Calculated properties

Ni16Y2Zn (R3m) by r2SCAN meta-GGA → net spin moment 0.38 μ_B/atom
Cd3Se4TeZn2 (Imm2) by r2SCAN+rVV10 → formation energy from the elements -0.70 eV/atom
BaRh3Si2 (Imma) by r2SCAN meta-GGA → B_0 147 GPa
Pb7In16SnO40 (Fmm2), (011) surface by r2SCAN meta-GGA → surface energy σ 1.00 J m⁻²